Simulation summary

r2SCAN+rVV10 gives the reaction Si-N + CH3OH → Si-OCH3 + H-N of one molecule with one Si-N bond in amorphous SiBCN with 8% H (modelled as Si28B24N54C8H10) (at one 1.78 Å bond picked as typical, with the attacked Si bonded to 4 N, and the leaving N to 3 Si at angles of 111° and 122° to the bond, with the molecule beside it, before it reacts) (remark: the glass is a bond-switching model) a Bader charge on the attacked Si atom of 3.09 e, a Bader charge on the leaving N atom of -2.31 e, a q_Bader(O of the molecule) of -1.34 e and a Bader charge q(H) of the transferred atom of 0.66 e.

r2SCAN+rVV10 gives the reaction Si-Si + H2S → Si-SH + H-Si of one molecule with one Si-Si bond in H12Si108 model of a-Si:H with 10% H (at one 2.39 Å bond picked for a low transition state, with the attacked Si bonded to 4 Si, and the leaving Si to 4 Si at angles of 94°, 120° and 124° to the bond, at the transition state) (remark: a learned potential made the glass; other bonds change too) a Bader charge on the attacked Si atom of 0.52 e, a Bader charge on the leaving Si atom of -0.01 e, a q_Bader(S of the molecule) of -0.34 e and a Bader charge q(H) of the transferred atom of -0.36 e.

r2SCAN+rVV10 gives the reaction Si-O + CH3OH → Si-OCH3 + H-O of one molecule with one Si-O bond in amorphous SiO2 (OH/Si = 1/6, modeled as Si36O75H6) (before the molecule approaches to attack Si with 4 O neighbours, at one 1.63 Å bond chosen for a low-lying transition state, the departing O joined to 2 Si at 136° to the bond) (remark: the glass is a bond-switching model) a Bader charge on the attacked Si atom of 3.26 e and a Bader charge on the leaving O atom of -1.62 e.

r2SCAN+rVV10 gives the reaction Si-C + CH3OH → Si-OCH3 + H-C of one molecule with one Si-C bond in SiOCN (amorphous, 11 at% H, model formula Si40O40N18C10H14) (at one 1.91 Å bond picked for a low transition state, with the attacked Si bonded to 1 O and 3 C, and the leaving C to 4 Si at angles of 106°, 107° and 122° to the bond, before the molecule comes) (remark: the glass is a bond-switching model) a Bader charge on the attacked Si atom of 2.88 e and a Bader charge on the leaving C atom of -2.78 e.

r2SCAN+rVV10 predicts that the reaction Si-O + CH3OH → Si-OCH3 + H-O of one molecule with one Si-O bond in amorphous HfSiO4 (at one 1.66 Å bond picked as typical, with the attacked Si bonded to 4 O, and the leaving O to 1 Si and 2 Hf at angles of 100° and 101° to the bond, with the molecule beside it, before it reacts) (remark: a learned potential made the glass; other bonds change too) has a Bader charge on the attacked Si atom of 3.22 e, a Bader charge on the leaving O atom of -1.44 e, a q_Bader(O of the molecule) of -1.24 e and a Bader charge q(H) of the transferred atom of 0.66 e.

r2SCAN+rVV10 gives the reaction Si-H + HBr → Si-Br + H2 of one molecule with one Si-H bond in silicon-rich amorphous SiN:H containing 13 at.% hydrogen (modeled as Si52N56H16) (at one 1.48 Å bond picked for a low transition state, with the attacked Si bonded to 1 H and 3 N, and the leaving H to 1 Si, before the molecule comes) (remark: the glass is a bond-switching model) a Bader charge on the attacked Si atom of 2.98 e and a Bader charge on the leaving H atom of -0.67 e.

r2SCAN+rVV10 gives the reaction Si-CH3 + H2S → Si-SH + CH4 of one molecule with one Si-CH3 bond in OSG (SiCOH) with one methyl group per Si atom (modeled as Si22C22O33H66) (one reaction site chosen for a low transition state (1.84 Å bond, attacked Si with 3 O and 1 C nearest neighbors, leaving C with 3 H and 1 Si at 111°, 111° and 112° to the bond), evaluated in the pre-reaction complex) (remark: the glass is a bond-switching model) a Bader charge on the attacked Si atom of 3.14 e, a Bader charge on the leaving C atom of -0.74 e, a q_Bader(S of the molecule) of 0.00 e and a Bader charge q(H) of the transferred atom of 0.03 e.

r2SCAN+rVV10 predicts that the reaction Si-O + HCl → Si-Cl + H-O of one molecule with one Si-O bond in vitreous Si4O5N2 (typical bond of 1.64 Å prior to the molecule's approach, Si under attack bonded to 3 O and 1 N, departing O bonded to 2 Si, making 117° with the bond) (remark: a learned potential made the glass) has a Bader charge on the attacked Si atom of 3.22 e and a Bader charge on the leaving O atom of -1.64 e.

r2SCAN+rVV10 gives the reaction Si-O + H2S → Si-SH + H-O of one molecule with one Si-O bond in borophosphosilicate glass (Si28B6P4O75, B:P:Si = 3:2:14) (at one 1.6 Å bond picked for a low product, with the attacked Si bonded to 4 O, and the leaving O to 1 B and 1 Si at an angle of 140° to the bond, with the molecule beside it, before it reacts) (remark: the glass is a bond-switching model) a Bader charge on the attacked Si atom of 3.28 e, a Bader charge on the leaving O atom of -1.63 e, a q_Bader(S of the molecule) of 0.07 e and a Bader charge q(H) of the transferred atom of -0.03 e.